| compound | system | theory | remark | result |
|---|---|---|---|---|
| gaseous CBr3I | name: tribromoiodomethane | B2GP-PLYP-D3(BJ)//ωB97X-D3(BJ) | not checked against measurements | EA_v 1.02 eV; adiabatic electron affinity (AEA) 1.82 eV; vertical photodetachment energy of the anion 2.66 eV |
| gaseous [AlBr3]2 | name: aluminium tribromide dimer | ωB97M-V//ωB97X-D3(BJ) | not checked against measurements | EA_v 0.11 eV; adiabatic electron affinity (rearranged anion) 1.67 eV; vertical detachment energy (VDE) of the structurally rearranged anion 4.46 eV |